Simulation summary

PtPdIn (space group C2/m, No. 12) | MACE-MPA-0 (machine-learned potential) | shear modulus (Hill average) 40.31 GPa | Young's modulus (Hill average) 110.3 GPa | Poisson's ratio (Hill average) 0.369 | longitudinal speed of sound in a polycrystal 3.782 km/s | transverse speed of sound in a polycrystal 1.725 km/s | elastic Debye temperature 225.1 K
Na3Ti2CoO6 (space group C2/m, No. 12) | SevenNet-0 (machine-learned potential) | shear modulus (Hill average) 45.12 GPa | Young's modulus (Hill average) 117.6 GPa | highest zone-centre vibration of the computed cell 491.1 cm⁻¹ | energy of mixing from NaCoO2 and NaTiO2 in the R-3m structure -217.1 meV/atom | Poisson's ratio (Hill average) 0.304 | longitudinal speed of sound in a polycrystal 6.258 km/s
Sb4S3SeTe2 (space group R3m) | PET-MAD-S 1.6+D3(BJ) (machine-learned potential) | shear modulus (Hill average) 21.10 GPa | Young's modulus (Hill average) 53.37 GPa | elastic constant C11 77.83 GPa | elastic constant C12 25.04 GPa | elastic constant C13 24.12 GPa | elastic constant C33 47.48 GPa
CaYAg2Ga4 (space group Amm2, No. 38) | PET-OMat-S (machine-learned potential) | shear modulus (Hill average) 34.84 GPa | Young's modulus (Hill average) 88.10 GPa | Poisson's ratio (Hill average) 0.265 | longitudinal speed of sound in a polycrystal 4.117 km/s | transverse speed of sound in a polycrystal 2.330 km/s | elastic Debye temperature 283.4 K
Sr2Au (space group I4/mmm, No. 139) | SevenNet-l3i5 (machine-learned potential) | shear modulus (Hill average) 13.47 GPa | Young's modulus (Hill average) 34.44 GPa | elastic constant C11 45.62 GPa | elastic constant C12 10.71 GPa | elastic constant C13 17.21 GPa | elastic constant C33 53.34 GPa
ScNiAs (space group F-43m, No. 216) | PET-OMat-S (machine-learned potential) | shear modulus (Hill average) 73.48 GPa | Young's modulus (Hill average) 179.1 GPa | elastic constant C11 195.8 GPa | elastic constant C12 61.44 GPa | elastic constant C44 78.01 GPa | Poisson's ratio (Hill average) 0.219
calcium indium oxide (CaIn2O4) (space group Cmcm, No. 63) | DFT-PBEsol | shear modulus (Hill average) 65.70 GPa | Young's modulus (Hill average) 171.5 GPa | Poisson's ratio (Hill average) 0.305 | longitudinal speed of sound in a polycrystal 6.101 km/s | transverse speed of sound in a polycrystal 3.232 km/s
B2NP (space group I-42d, No. 122) | PET-MAD-S 1.6 (machine-learned potential) | shear modulus (Hill average) 222.8 GPa | Young's modulus (Hill average) 509.3 GPa | elastic constant C11 497.2 GPa | elastic constant C12 107.1 GPa | elastic constant C13 118.5 GPa | elastic constant C33 458.6 GPa
Cd3BeSeTe3 (space group R3m, No. 160) | DFT-PBEsol | shear modulus (Hill average) 16.43 GPa | Young's modulus (Hill average) 44.07 GPa | elastic constant C11 67.58 GPa | elastic constant C12 32.27 GPa | elastic constant C13 32.54 GPa
Ag4I3Cl (space group Pm-3m, No. 221) | DFT-PBEsol | shear modulus (Hill average) 12.95 GPa | Young's modulus (Hill average) 35.70 GPa | highest zone-centre vibration of the computed cell 124.5 cm⁻¹ | Poisson's ratio (Hill average) 0.378 | longitudinal speed of sound in a polycrystal 3.082 km/s | transverse speed of sound in a polycrystal 1.366 km/s
Zn2BN2Cl (space group C2/c, No. 15) | PET-MAD-S 1.6 (machine-learned potential) | shear modulus (Hill average) 33.22 GPa | Young's modulus (Hill average) 89.12 GPa | Poisson's ratio (Hill average) 0.341 | longitudinal speed of sound in a polycrystal 5.816 km/s | transverse speed of sound in a polycrystal 2.855 km/s | elastic Debye temperature 396.8 K
BeIn2SiN4 (space group I-42m) | PET-OMAD-S (machine-learned potential) | shear modulus (Hill average) 80.35 GPa | Young's modulus (Hill average) 207.3 GPa | elastic constant C11 239.8 GPa | elastic constant C12 109.3 GPa | elastic constant C13 136.5 GPa | elastic constant C33 239.5 GPa
Cs3LaY2S6 (space group Cm, No. 8) | DFT-PBEsol | shear modulus (Hill average) 22.32 GPa | Young's modulus (Hill average) 56.97 GPa | Poisson's ratio (Hill average) 0.276 | longitudinal speed of sound in a polycrystal 4.095 km/s | transverse speed of sound in a polycrystal 2.277 km/s
InGa4Sb3Te3 (space group Pmm2, No. 25) | DFT-PBEsol | shear modulus (Hill average) 17.35 GPa | Young's modulus (Hill average) 44.10 GPa | highest zone-centre vibration of the computed cell 221.2 cm⁻¹ | energy of mixing from Ga5Sb3Te3 and In5Sb3Te3 in the Pmm2 structure 13.71 meV/atom | Poisson's ratio (Hill average) 0.271 | longitudinal speed of sound in a polycrystal 3.162 km/s
Ta5Mo2 (space group R-3m) | PET-OMAD-S (machine-learned potential) | shear modulus (Hill average) 49.78 GPa | Young's modulus (Hill average) 137.7 GPa | elastic constant C11 255.6 GPa | elastic constant C12 167.2 GPa | elastic constant C13 163.3 GPa | elastic constant C33 269.3 GPa
LuAg2GaS4 (space group I-4, No. 82) | MACE-MPA-0 (machine-learned potential) | shear modulus (Hill average) 12.58 GPa | Young's modulus (Hill average) 34.79 GPa | elastic constant C11 57.08 GPa | elastic constant C12 45.87 GPa | elastic constant C13 43.95 GPa | elastic constant C33 62.18 GPa